Calculated properties

1. amorphous InGaZnO4, O atom (bonded to 2 Ga and 1 Zn; 3.48 Å from the defect) at an O vacancy holding one H (charge -1; as H on metal; the missing O was bonded to 1 Ga and 2 Zn; nearest metals Ga at 1.8 Å, Zn at 2.1 Å, In at 2.5 Å, Zn at 3.0 Å and Zn at 3.4 Å): r2SCAN (remark: such values missed their lab check; a learned potential made the glass; metals trap two of the electrons, and in HSE06 such forms are almost never as stable as charge +1; includes a lasting rearrangement of the glass) C_Q(¹⁷O) 5.07 MHz, electric-field-gradient (EFG) asymmetry η 0.69
2. amorphous form of In$_{2}$O$_{3}$, O atom (bonded to 4 In; 3.29 Å from the defect) at an O vacancy (charge 0; the missing O was bonded to 3 In; nearest metals In at 1.5 Å, In at 2.0 Å, In at 2.3 Å, In at 3.4 Å and In at 3.6 Å): HSE06 on r2SCAN geometries (remark: such values missed their lab check; a learned potential made the glass; it may ionize in a larger cell) C_Q(¹⁷O) 1.09 MHz
3. amorphous InGaZnO_x (In/Ga/Zn molar ratio 1/1/2), O atom (bonded to 2 In and 2 Zn; 3.71 Å from the defect) at an O vacancy holding two H (charge +2; as one H on metal and a hydroxyl; the missing O was bonded to 1 In and 3 Zn; nearest metals Zn at 2.0 Å, Zn at 2.0 Å, In at 2.1 Å, Zn at 2.4 Å and Zn at 3.6 Å): LAK on r2SCAN geometries (remark: such values missed their lab check; a learned potential made the glass) C_Q(¹⁷O) -3.11 MHz
4. In-Ga-O in the amorphous phase (In:Ga at. ratio 1:1), O atom (bonded to 3 In and 1 Ga; 3.06 Å from the defect) at an O vacancy (charge +2; the missing O was bonded to 1 In and 3 Ga; nearest metals In at 2.0 Å, Ga at 2.3 Å, Ga at 2.5 Å, Ga at 2.6 Å and Ga at 2.9 Å): LAK on r2SCAN geometries (remark: such values missed their lab check; a learned potential made the glass) C_Q(¹⁷O) 2.79 MHz
5. amorphous InGaZnO_x (In/Ga/Zn molar ratio 2/1/2), O atom (bonded to 2 In and 1 Zn; to 3 In and 1 Zn without the defect; 3.57 Å from the defect) at interstitial H (charge -1; as a hydroxyl; nearest metals In at 2.6 Å, Zn at 2.7 Å, In at 2.7 Å, In at 2.7 Å and In at 2.8 Å): r2SCAN (remark: such values missed their lab check; a learned potential made the glass; it may ionize in a larger cell; metals trap two of the electrons, and in HSE06 such forms are almost never as stable as charge +1; includes a lasting rearrangement of the glass; the sign means little, as η is near 1) C_Q(¹⁷O) 2.40 MHz, electric-field-gradient (EFG) asymmetry η 0.95
6. In-Zn-O in the amorphous phase (In:Zn at. ratio 1:1), O atom (bonded to 3 In and 1 Zn; to 2 In and 1 Zn without the defect; 3.01 Å from the defect) at an O vacancy holding one H (charge +1; as H on metal; the missing O was bonded to 2 In and 1 Zn; nearest metals In at 2.0 Å, Zn at 2.1 Å, In at 2.2 Å, In at 3.1 Å and Zn at 3.7 Å): LAK on r2SCAN geometries (remark: such values missed their lab check; a learned potential made the glass) C_Q(¹⁷O) 1.38 MHz
7. amorphous InGaZnO_x (In/Ga/Zn molar ratio 5/1/3), O atom (bonded to 3 In and 1 Zn; to 2 In and 1 Zn without the defect; 2.75 Å from the defect) at an O vacancy holding one H (charge +1; as H on metal; the missing O was bonded to 3 In and 1 Zn; nearest metals Zn at 1.6 Å, In at 2.1 Å, In at 2.6 Å, Zn at 3.0 Å and In at 3.0 Å): r2SCAN (remark: such values missed their lab check; a learned potential made the glass) C_Q(¹⁷O) -2.24 MHz, electric-field-gradient (EFG) asymmetry η 0.17
8. amorphous InGaZnO_x (In/Ga/Zn molar ratio 2/2/1), O atom (bonded to 2 In, 1 Ga and 1 Zn; 2.70 Å from the defect) at interstitial H (charge -1; as H on metal; nearest metals Ga at 1.7 Å, Zn at 1.7 Å, In at 3.0 Å, Ga at 3.0 Å and In at 3.2 Å): LAK on r2SCAN geometries (remark: such values missed their lab check; a learned potential made the glass; usually not the lowest form at this charge; includes a lasting rearrangement of the glass; the sign means little, as η is near 1) C_Q(¹⁷O) 1.60 MHz